{"formula": "β-Si3N4(0001) with 6.0 NH2 and 6.0 NH per nm²", "case": "adsorbed product of the step N-H* + GaEt3 → N-GaEt2* + C2H6, coverage 0.67 per nm²", "xc": "r2SCAN on r2SCAN+rVV10 geometries", "remark": "the product may have lower forms", "ΔE_vac (adsorbate-covered minus adsorbate-free surface) [eV]": 0.35}
{"formula": "Si(100)-(2×1), with one Cl on each dimer atom", "case": "reacted XeF2 (split into Xe (with no bond to the surface) and 2 × F (on Si)), coverage 0.85 per nm²", "xc": "r2SCAN on r2SCAN+rVV10 geometries", "remark": "other products may be lower", "ΔE_vac (adsorbate-covered minus adsorbate-free surface) [eV]": -0.03}
{"formula": "pristine (-111) facet of m-HfO2", "case": "reacted SiH2(NHtBu)2 (split into C4H12NSi (on Hf and O) and C4H10N (on Hf)), coverage = 0.76/nm2", "xc": "r2SCAN on r2SCAN+rVV10 geometries", "remark": "other products may be lower", "ΔE_vac (adsorbate-covered minus adsorbate-free surface) [eV]": -1.04}
{"formula": "pristine (-111) facet of m-ZrO2", "case": "reacted Cl2 (split into Cl (on O) and Cl (on Zr)), coverage = 0.75/nm2", "xc": "r2SCAN on r2SCAN+rVV10 geometries", "remark": "other products may be lower", "ΔE_vac (adsorbate-covered minus adsorbate-free surface) [eV]": 0.26}